Calculated properties

r2SCAN predicts that orthorhombic BaPdGe₂ in Pmmn, no. 59 has a width of the hyperbolic range of photon energy of 0.65 eV, a chroma C* of 1, a lightness L* of 70, a redness a* of 0.00, a yellowness b* of 1 and a least plasma energy over polarisations of 1.26 eV.

r2SCAN predicts that rhombohedral Sc₄CoNi₂ in R3̄m, no. 166 has a width of the hyperbolic range of photon energy of 0.00 eV, a chroma C* of 2, a lightness L* of 71, a redness a* of 2, a yellowness b* of -1 and a least plasma energy over polarisations of 3.29 eV.

r2SCAN gives hexagonal Y₅Ge₃C in P6₃/mcm, no. 193 a width of the hyperbolic range of photon energy of 0.00 eV, a chroma C* of 7, a lightness L* of 72.2, a redness a* of -7, a yellowness b* of 3 and a least plasma energy over polarisations of 1.09 eV.

r2SCAN gives HfNb3C4 in Pm-3m a width of the hyperbolic range of photon energy of 0.00 eV, a chroma C* of 6, a lightness L* of 67, a redness a* of 6, a yellowness b* of 2 and a least plasma energy over polarisations of 6.74 eV.

r2SCAN gives tetragonal TiNiZn₃ in P4/nmm, no. 129 a width of the hyperbolic range of photon energy of 0.00 eV, a chroma C* of 3, a lightness L* of 77.6, a redness a* of 1, a yellowness b* of -2 and a least plasma energy over polarisations of 1.75 eV.

r2SCAN+rVV10 predicts that monoclinic VTe₂ in C2/m, no. 12 has a width of the hyperbolic range of photon energy of 0.00 eV, a chroma C* of 5, a lightness L* of 72, a redness a* of -2, a yellowness b* of 5 and a least plasma energy over polarisations of 2.23 eV.

r2SCAN+rVV10 predicts that Sb4Te2S in R-3m has a width of the hyperbolic range of photon energy of 0.00 eV, a chroma C* of 4, a lightness L* of 83, a redness a* of -2, a yellowness b* of -3 and a share of sunlight that a flat surface absorbs of 42 %.

r2SCAN predicts that alpha-Ta₂C has a width of the hyperbolic range of photon energy of 0.00 eV, a chroma C* of 3, a lightness L* of 75.7, a redness a* of 0.00, a yellowness b* of 3 and a least plasma energy over polarisations of 3.72 eV.

r2SCAN gives MnP-type PtGe in Pnma, no. 62 a width of the hyperbolic range of photon energy of 0.00 eV, a chroma C* of 4, a lightness L* of 76, a redness a* of -1, a yellowness b* of -4 and a least plasma energy over polarisations of 4.27 eV.

r2SCAN predicts that SrCaPd in P21/c has a width of the hyperbolic range of photon energy of 0.00 eV, a chroma C* of 18, a lightness L* of 79, a redness a* of 1, a yellowness b* of 18 and a least plasma energy over polarisations of 2.45 eV.

r2SCAN predicts that AlB2-type NbB₂ in P6/mmm, no. 191 has a width of the hyperbolic range of photon energy of 0.00 eV, a chroma C* of 7, a lightness L* of 87, a redness a* of -4, a yellowness b* of 6 and a least plasma energy over polarisations of 8.53 eV.

r2SCAN gives rhombohedral Mn₁₂Ge₅ in R32, no. 155 a width of the hyperbolic range of photon energy of 0.00 eV, a chroma C* of 4, a lightness L* of 76, a redness a* of 1, a yellowness b* of 4 and a least plasma energy over polarisations of 1.58 eV.

r2SCAN gives KPd2Pb2 in C2/m a width of the hyperbolic range of photon energy of 0.00 eV, a chroma C* of 2, a lightness L* of 76, a redness a* of 2, a yellowness b* of -1 and a least plasma energy over polarisations of 3.41 eV.

r2SCAN predicts that Nb2CuAl3 in R-3m has a width of the hyperbolic range of photon energy of 0.00 eV, a chroma C* of 3, a lightness L* of 77, a redness a* of 2, a yellowness b* of -2 and a least plasma energy over polarisations of 1.90 eV.

r2SCAN gives μ-phase Ta₇Fe₆ a width of the hyperbolic range of photon energy of 0.00 eV, a chroma C* of 3, a lightness L* of 81, a redness a* of 0.00, a yellowness b* of 3 and a least plasma energy over polarisations of 1.48 eV.

r2SCAN predicts that monoclinic Mn₃CoB₄ in Pm, no. 6 has a width of the hyperbolic range of photon energy of 0.00 eV, a chroma C* of 6, a lightness L* of 80, a redness a* of 0.00, a yellowness b* of 6 and a least plasma energy over polarisations of 2.61 eV.